Simulation summary

an O vacancy near the interface of amorphous SiO2 on amorphous InGaZnO4 (model 2), 2.1 Å into the amorphous InGaZnO4 from interface 2 by HSE06 hybrid DFT (remark: one site in one model; shallow levels aren't counted; a lower structure may be missing) → charge state stable throughout the band gap of amorphous InGaZnO₄ 2 e